Computed values

Q: What does r2SCAN meta-GGA give for Mn solute atom in the [001]-tilt Σ5 (210) symmetric grain boundary of bcc Mo (one solute atom per 0.89 nm²) (remark: this method missed its lab check)?
A: The solute segregation energy to the lowest-energy site from a substitutional site in bulk Mo (negative if bound) is -0.46 eV.